* near-interface oxygen vacancy in a-HfO₂/a-InGa₃Zn₂O₈, 4.0 Å into the amorphous InGa3Zn2O8 from interface 2, at a site bonded to 1 Ga + 3 In: HISS (remark: one site in one model; the glass itself may hold the carrier; includes a wider rearrangement of the stack; not converged with the cell's size; a lower structure may be missing; the same calculation in HSE06 missed its lab check) transition level above valence band of amorphous InGa3Zn2O8 (+2/0) 3.57 eV
* interstitial O near the interface of amorphous Al2O3 on amorphous InGa3Zn2O8, 2.9 Å into the amorphous Al2O3 from interface 2, bonded to 4 Al at charge +2, bonded to 3 Al at charge -2: TASK (remark: one site in one model; one charge is only metastable; the glass itself may hold the carrier; the same calculation in HSE06 missed its lab check) transition level above valence band of amorphous InGa3Zn2O8 (+1/0) -0.60 eV